DFT results

Within HISS, Ga3ZnCo4 (11-20) [R-3m, No. 166] (10.0 Å film) (remark: doubtful: it includes the strain energy of another functional's geometry) is found to have a γ_surf of 2.23 J/m2.
Within r²SCAN+rVV10, GaNi2Y2 [Immm, No. 71] is found to have a N(E) within ~0.4 eV of EF of 0.699 states/eV per atom.
Within PBEsol, a neutral Cl self-interstitial (Cl_i) in NiCa2Te4O10Cl2 [P-1, No. 2] (38-atom cell) is found to have a max. displacement of host atoms of 2.076 Å.
Within HSE06, SrTeF6 (010) [C2/m, No. 12] (9.5 Å film) is found to have a γ_surf of 0.40 J/m2.
Within PBEsol, NbVTaTiO8 [Pmm2, No. 25] is found to have an average distance between Ta and its 5 nearest neighbours of 1.945 Å.
Within HISS, the (100) surface of Ba2MgS2I2 [I4/mmm] (5.0 Å film) is found to have a VBM depth below vacuum of 6.60 eV.
An Er substitutional on Nb (ErNb) in Ca2Nb2O7 (calcium pyroniobate) [Fd-3m, No. 227] (1 in 8) was studied in PBEsol, where its length of lattice vector a equals 10.44 Å, its average of the 6 shortest interatomic distances from the doping site equals 2.135 Å and its lattice volume change on a per-atom basis equals 1.077 %.
Within r²SCAN+rVV10, a Ta substitutional on Ti (TaTi) in MoTiSTe3 [P3m1, No. 156] (1 in 4) is found to have an energy of substitution of 1.05 eV.
reidite (zirconium silicate) [I4_1/a, No. 88] was studied in N12, where its formation energy equals -3.12 eV atom⁻¹. In the lab, ZrSiO4 (phase not stated) shows a formation enthalpy of -2036 kJ/mol, or -3.517 eV/atom (298 K).
PtSrRa2O6 (110) [Fm-3m, No. 225] (6.1 Å film) was studied in HSE03 (remark: doubtful), where its calculated lowest direct bandgap equals 0.372 eV.
A neutral Ge-on-S antisite defect (GeS) (site 3 of 4) in LaKGeS4 [P2_1, No. 4] (28-atom cell, from the pure elements) was studied in mBEEF (remark: doubtful: it includes the strain energy of another functional's geometry), where its formation enthalpy equals 4.15 eV.
Within HISS, Sn2IrEu (001) [Cmcm, No. 63] (7.5 Å film) is found to have a N(E) within ~0.2 eV of EF of 0.397 states/eV per atom, a spin polarization P close to the Fermi level of 7.04 % and a highest spin moment of any atom of 6.951 μ_B.